DFT results

Q: What does PBE give for Cs₂PtCl₃Br₃ [R3m] (remark: doubtful)?
A: The directionally averaged hole effective mass (harmonic mean) is 1.884 m_e.

Task: estimate the PBEsol result for the (010) surface of TaNbW2O8 [Cmm2] (10.5 Å film).
Answer: DOS within ~0.2 eV of EF 0.415 states/eV per atom

Task: estimate the HSE06 result for HfTi₂VO₈ [Pm] (remark: doubtful).
Answer: theoretical largest Eg near the Fermi energy 2.741 eV

Task: estimate the r2SCAN+D3(BJ) result for Br on the Cl site in α-beryllium dichloride [Ibam] (1 out of 20).
Answer: lattice parameter a 5.204 Å, lattice parameter b 9.789 Å, length of lattice vector c 5.218 Å, mean dopant-site bond length (CN = 2) 2.183 Å and relative change in volume per atom 1.355 %

Task: estimate the AM05 result for S substituting for As (site 2 of 5) in In5GaPAs5 [P3m1] (1 in 15) (remark: doubtful: it includes the strain energy of another functional's geometry).
Answer: energy of substitution -0.17 eV

Q: What does LDA give for In substituting for Sn in SnGe7 [P3m1] (1 in 4)?
A: The theoretical ε(lowest unoccupied) − ε(highest occupied) is 0.000 eV.

Task: estimate the PBE result for the Ti₂HfCN₂ (010) surface [Immm] (8.9 Å thick film).
Answer: E_surf 1.32 J m⁻²

Task: estimate the LDA result for the barium carbonate (001) surface [Pnma] (4.4 Å thick film).
Answer: electron affinity χ 1.14 eV

Task: estimate the PBEsol result for Zn₂InGaAl₂O₈ [C2/m].
Answer: avg. distance from In to its 6 NNs 2.123 Å and avg. distance from Ga to its 6 NNs 2.002 Å

Q: What does RPBE give for InGaSb₂ [P3m1] (remark: doubtful: it includes the strain energy of another functional's geometry)?
A: The formation energy per atom is -0.10 eV atom⁻¹.

Task: estimate the HSE06@PBE result for a sheet of 2H-SnS2 [P-3m1] (3 layers).
Answer: theoretical band-gap energy 2.27 eV
Measurements on SnS2 (P-3m1) find a band gap of 2.27 eV (monolayer).

Task: estimate the PBE result for the zinc monoxide (101̄0) surface (8.5 Å thick film).
Answer: E_surf 0.83 J m⁻²

Task: estimate the PBEsol result for the InAlPAs (112̄0) surface [P3m1] (4.1 Å thick film).
Answer: valence band maximum below the vacuum level 5.62 eV

Task: estimate the LDA result for an atomically thin sheet of InAlSe₂Te [Cm] (1-layer) (remark: doubtful).
Answer: vacuum work function 5.51 eV

Q: What does HSE03 give for Te on the I site in aurous iodide [P4₂/ncm] (+3% equibiaxial strain parallel to (001), Te doping level 25%) (remark: doubtful: the moment doesn't fit the electron count, so bands are partly filled on this k-mesh)?
A: The theoretical largest Eg near the Fermi energy is 0.940 eV, the theoretical ε(lowest unoccupied) − ε(highest occupied) is 0.000 eV, the net spin magnetic moment per cell is 0.774 μ_B and the maximum local spin moment is 0.389 μ_B.

Q: What does PBEsol give for a neutral Se vacancy (site 2 of 2) in Cd4HgSe2Te3 [Imm2] (30-atom cell, from the pure elements)?
A: The defect formation energy is 2.54 eV.

Q: What does PBE give for a (001) film of ZrO2 (about 8 Å thick, with Se for the outermost O)?
A: The theoretical band-gap energy is 0.84 eV.

Task: estimate the LDA result for the (110) surface of Nb [Im-3m] (6.9 Å film).
Answer: E_surf 2.45 J m⁻²
Measurements on Nb (Im-3m) find a mean surface energy of 2.1 J/m² (high temperature, printed temperature unit doubtful).

Q: What does r²SCAN give for Cs₃RbF₄ [Pm3̄m]?
A: The conduction-band effective mass is 0.44 m_e.

Task: estimate the LAK result for the indium mononitride (112̄0) surface (8.8 Å thick film).
Answer: theoretical direct gap Eg,dir 0.764 eV
As measured, bulk InN (wurtzite, P63mc) has a band gap of 0.7 eV (298 K, approximate).

Task: estimate the PET-MAD-S 1.6 (machine-learned potential) result for TiNiSi2 [Pmn21].
Answer: V/N 12.8 Å³ per atom

Task: estimate the r2SCAN+D3(BJ) result for an atomically thin sheet of Hf₂SSe₃ [Pm] (1-layer).
Answer: formation energy per atom -1.56 eV atom⁻¹

Task: estimate the PBEsol result for Ta3Nb2 [C2/m].
Answer: DOS within ~0.4 eV of EF 1.241 states/eV per atom

Task: estimate the PBEsol result for the ilmenite magnesium titanium trioxide (0001) surface (9.2 Å thick film).
Answer: E_surf 1.10 J m⁻²